Computed values

Task: estimate the ωB97M-V/SMD//B3LYP-D4 result for In–N bond oxidation in In(OH)2(H2O)-NH2 (InN cluster model) by aqueous Br2 (3 additional explicit water molecules, 1 M etchant, stepwise oxidation) (remark: this method missed its lab check; includes the metal's uptake of water; the metal may hold too few waters).
Answer: electronic energy of the first intermediate relative to the separated reactants (with the bond whole and no new group other than water on the metal) -82.1 kJ/mol, electronic energy of the second intermediate relative to the separated reactants (with the bond whole and no new group other than water on the metal after the oxidant has split) -110.3 kJ/mol, electronic energy of TS3 (In–Br bond formation) relative to separated reactants -90.9 kJ mol⁻¹, electronic energy of the third intermediate relative to the separated reactants (with the bond whole and a new group other than water on the metal after the oxidant has split) -124.7 kJ/mol, electronic energy of TS4 (In–N bond cleavage) relative to the separated reactants -88.9 kJ mol⁻¹ and electronic energy change from the isolated reactants to the product complex -149.8 kJ mol⁻¹

Task: estimate the ωB97M-V/SMD//B3LYP-D4 result for the wet-etch step in which H3PO4 in water breaks the Ge-O bond of GeF3-OSiH3 (cluster model of the oxide formed on SiGe) (3 additional explicit H₂O, etchant at 1 mol L⁻¹, associative reaction path) (remark: this method missed its lab check).
Answer: relative electronic energy of the first intermediate (adduct, separated reactants = 0) -104.5 kJ mol⁻¹, ΔE_el(TS2, Ge–O formation) vs. separated reactants -85.1 kJ mol⁻¹, electronic energy of the second reaction intermediate (adduct) measured from the reactants at infinite separation -129.9 kJ mol⁻¹, electronic energy of the hydrogen-transfer transition state (TS3) referenced to the infinitely separated reactants -111.4 kJ mol⁻¹, electronic energy of the adduct (third intermediate) referenced to the infinitely separated reactants -119.1 kJ mol⁻¹ and E_el(TS4, H transfer) − E_el(separated reactants) -105.1 kJ mol⁻¹